Cu<sub>3</sub>Ga (Pm-3m); mBEEF; density of states within about 0.4 eV of the Fermi energy 0.285 states/eV per atom
A15 V<sub>3</sub>Co, substitutional Pd impurity at the Co site, 1-in-8 replacement; WC (remark: doubtful: the average over energy may be far from the value at the Fermi level itself, and can even change the other way); density of states within about 0.4 eV of the Fermi energy 1.113 states/eV per atom
BaGd<sub>2</sub>CoO<sub>5</sub> (Immm), substitutional Cu impurity at the Co site, 1-in-4 replacement; r2SCAN (remark: doubtful); density of states within about 0.4 eV of the Fermi energy 0.074 states/eV per atom; spin polarization near E<sub>F</sub> 4.30 %; net spin magnetization integrated over the cell 64.05 μ_B; largest on-site spin moment 6.924 μ_B
LaYCo<sub>4</sub> (Pmmm), substitutional Rh impurity at the Co site (site 2 of 2), 1-in-16 replacement; PBEsol; density of states within about 0.4 eV of the Fermi energy 0.992 states/eV per atom; spin polarization near E<sub>F</sub> -49.29 %; net spin magnetization integrated over the cell 10.45 μ_B; largest on-site spin moment 0.879 μ_B
Mg<sub>3</sub>Gd (Fm-3m), substitutional Y impurity at the Gd site, 1-in-8 replacement; PBEsol (remark: not the ground state); density of states within about 0.4 eV of the Fermi energy 1.282 states/eV per atom; spin polarization near E<sub>F</sub> -61.79 %; net spin magnetization integrated over the cell 50.08 μ_B; largest on-site spin moment 7.092 μ_B
Ta<sub>2</sub>W<sub>3</sub>S<sub>8</sub>Se<sub>2</sub> (P1), substitutional Sb impurity at the Ta site (site 2 of 2), 1-in-4 replacement; r2SCAN (remark: doubtful: the average over energy may be far from the value at the Fermi level itself, and can even change the other way); density of states within about 0.4 eV of the Fermi energy 0.241 states/eV per atom
WNiP (P31m), substitutional As impurity at the P site (3-fold site), 1-in-9 replacement; TM; density of states within about 0.4 eV of the Fermi energy 0.591 states/eV per atom
Ca<sub>2</sub>Pt<sub>7</sub>ZnP<sub>3</sub> (I-4m2), substitutional Pd impurity at the Pt site (site 1 of 4), 1-in-14 replacement; PBEsol; density of states within about 0.4 eV of the Fermi energy 0.323 states/eV per atom
RhAuCu14 (Amm2), neutral Cu vacancy (site 7 of 7), 48-atom cell; r2SCAN+SOC; density of states within about 0.4 eV of the Fermi energy 0.378 states/eV per atom
ZrBr<sub>2</sub>Cl (Amm2), neutral Cl vacancy defect, 32-atom host supercell; rev-vdW-DF2; density of states within about 0.4 eV of the Fermi energy 0.654 states/eV per atom
Cu2In3Ga (P-4m2), neutral O interstitial, 24-atom cell; r2SCAN+D3(BJ)-ATM; density of states within about 0.4 eV of the Fermi energy 0.309 states/eV per atom
Pt<sub>5</sub>InBi (P4/mmm), neutral Pt vacancy defect (12-fold site), 28-atom host supercell; HSE06; density of states within about 0.4 eV of the Fermi energy 0.302 states/eV per atom
Ta<sub>2</sub>AlC (R3m), neutral Ta interstitial, 28-atom host supercell; r2SCAN+SOC; density of states within about 0.4 eV of the Fermi energy 0.334 states/eV per atom
Y<sub>3</sub>WO<sub>7</sub> (C222<sub>1</sub>), substitutional S impurity at the O site (site 2 of 5), 1-in-28 replacement; BEEF-vdW; density of states within about 0.4 eV of the Fermi energy 0.069 states/eV per atom
ZrNbCN (Pmm2), Se substituting for N (next to 4 Nb and 2 Zr), 1 in 8; r2SCAN; density of states within about 0.4 eV of the Fermi energy 0.268 states/eV per atom
Ru<sub>5</sub>CuAl<sub>6</sub> (Immm), neutral O interstitial, 24-atom host supercell; HSE12s; density of states within about 0.4 eV of the Fermi energy 0.248 states/eV per atom
ZrS (P4/nmm); TM; density of states within about 0.4 eV of the Fermi energy 0.600 states/eV per atom
Ag8Al3 (C2/m); HSE03; density of states within about 0.4 eV of the Fermi energy 0.237 states/eV per atom
Hf<sub>3</sub>TiAl<sub>8</sub> (R3m), substitutional Zr impurity at the Hf site (next to 12 Al, 1 Hf and 3 Ti), 1-in-12 replacement; r2SCAN+SOC; density of states within about 0.4 eV of the Fermi energy 0.355 states/eV per atom
6H-barium ruthenate (P6<sub>3</sub>/mmc), substitutional K impurity at the Ba site (site 1 of 2), 1-in-6 replacement; r2SCAN+rVV10; density of states within about 0.4 eV of the Fermi energy 0.637 states/eV per atom
CrPd<sub>6</sub>Zn (Pmmm), substitutional Au impurity at the Pd site (next to 2 Cr, 8 Pd and 2 Zn), 1-in-24 replacement; BEEF-vdW; density of states within about 0.4 eV of the Fermi energy 0.925 states/eV per atom; net spin magnetization integrated over the cell 0.000 μ_B; largest on-site spin moment 2.997 μ_B
MnCo2Si (P4/mmm); r2SCAN; density of states within about 0.4 eV of the Fermi energy 0.316 states/eV per atom; largest on-site spin moment 3.163 μ_B; vs lab value: MnCo2Si (L21, Fm-3m): ordered moment = 3.6 μB (for Mn)
TiNb3 (P4/mmm), Sc substituting for Nb (next to 4 Nb and 4 Ti), 16.7% Sc; HSE06; density of states within about 0.4 eV of the Fermi energy 1.124 states/eV per atom
Hf5Ga3 (P63/mcm); PBEsol; density of states within about 0.4 eV of the Fermi energy 0.762 states/eV per atom